Computed values

We ran SevenNet-0 (machine-learned potential) on Li3SbO4 (I4/mmm) and found that its elastic stiffness constant C44 is 76.09 GPa, its Poisson's ratio (Voigt–Reuss–Hill average) is 0.155, its polycrystalline longitudinal sound velocity is 6.170 km s⁻¹, its S-wave velocity of the polycrystalline material is 3.943 km s⁻¹ and its Debye temperature from elastic constants is 606.3 K.
We ran PW91 on Al2NP (P3m1, no. 156) (-2.4% axial strain in the [1-100] direction) and found that its cell volume per atom is 15.3 A^3/atom.
We ran DFT (PBEsol) on anatase TiO2 (-1% biaxial strain parallel to (001)) and found that its strain energy is 2.112 meV atom⁻¹ and its average in-plane stress (σxx + σyy)/2 (tensile > 0) is -2.772 GPa.
When GaAlPSb (R3m, no. 160) (-3% biaxial strain parallel to (10-10)) is calculated with DFT (PBEsol), the cell volume per atom is 23.3 A^3/atom.
When wurtzite AlAs (P63mc, no. 186) is calculated with hybrid DFT (HSE06), the theoretical VBM–CBM gap is 2.39 eV. Measurements on AlAs (F-43m) find a band gap of 2.17 eV (298 K).
We ran DFT (PBEsol) on Ba2VSbO6 (P4/mmm, no. 123) and found that its crystallographic density Dx is 6.740 g/cm^3, its ⟨dNN⟩ is 2.170 Å, its unit-cell parameter a is 4.045 Å, its lattice parameter c is 8.180 Å and its mean bond length between the Sb site and its 6 nearest neighbours is 2.043 Å.
When Hf2S2SeTe (P3m1) (on the lattice of Mo2S2SeTe) is calculated with vdW-DF, the N(E) within ~0.2 eV of EF is 0.648 states/eV per atom.
When Ta6NbC7 (R-3m, no. 166) (under 6 GPa) is calculated with DFT (r2SCAN), the N(E) within ~0.4 eV of EF is 0.299 states/eV per atom.
We ran GLLB-SC on tetragonal WO3 (P4/ncc, no. 130) (remark: doubtful) and found that its electron band mass is 0.42 m₀. In the lab, WO3 (P21/c) shows an electron mass of 0.9 m_e (298 K, approximate value).
When TiSi2O6 (C222, no. 21) is calculated with DFT (PBEsol), the crystallographic density Dx is 2.344 g/cm^3, the ⟨dNN⟩ is 1.643 Å, the unit-cell parameter a is 5.155 Å, the lattice constant b is 9.433 Å, the lattice parameter c is 5.827 Å and the mean bond length between the Ti site and its 4 nearest neighbours is 1.801 Å.
We ran DFT (PBE) on ordered WGe0.5Si1.5 (C2/m, no. 12) (remark: doubtful: it includes the strain energy of another functional's geometry) and found that its enthalpy of formation is -0.21 eV per atom.
When AgVP2 (R-3m, no. 166) is calculated with vdW-DF-C09 (remark: without LO-TO splitting), the ω_max(Γ) is 419 1/cm.
When Ni2Sn (P63/mmc, no. 194) is calculated with DFT (PBEsol), the cell volume per atom is 13.5 A^3/atom.
We ran GFN1-xTB (tight binding) on InGaAlP3 (P3m1) (+2.25% biaxial strain in the (11-20) plane) and found that its cell volume per atom is 23.8 A^3/atom.
When TaTiWMo (Pmmn, no. 59) (+3% strain along the [100] axis, no transverse cell relaxation) is calculated with MACE-MPA-0 (machine-learned potential), the strain energy is 15.39 meV atom⁻¹ and the tension-positive uniaxial stress is 9.678 GPa.
We ran PBE+D3(BJ) on TaW2ReSe8 (Pmm2) (+1.6% uniaxial strain along [001], other dimensions held) (remark: doubtful) and found that its max. atomic spin moment ms is 0.097 μ_B.